[r²SCAN] rutile germanium(IV) oxide (No. 136), Ba incorporated on the Ge sublattice (remark: this charge state isn't settled): Ba–O nearest-neighbour bond length for charge +1 = 2.05 Å, off-center distance of the Ba dopant, charge state +1 = 0.57 Å
[HSE06] WO3 (P21/c), Ba on W's site: Ba–O nearest-neighbour bond length for charge 0 = 2.42 Å, off-center distance of the Ba dopant, charge state 0 = 0.98 Å, Ba–O nearest-neighbour bond length for charge -2 = 2.41 Å, off-center distance of the Ba dopant, charge state -2 = 0.63 Å, Ba–O nearest-neighbour bond length for charge -4 = 2.35 Å, off-center distance of the Ba dopant, charge state -4 = 0.52 Å
[DD-RSH-CAM] ordered Mg₀.₅Zn₀.₅O (No. 26), Ba incorporated on the Zn sublattice, alloy with ordered site occupancies (remark: this charge state isn't settled): Ba–O nearest-neighbour bond length for charge +2 = 2.35 Å, off-center distance of the Ba dopant, charge state +2 = 0.88 Å